Zn2Pt3O8 (R-3m); r2SCAN; calculated least direct gap: 2.21 eV
AgPt3O6 (silver platinum oxide) (Cmmm, no. 65); r2SCAN; share of sunlight that a flat surface absorbs: 66 %; transmittance of daylight through a film 200 nm thick: 0.0 %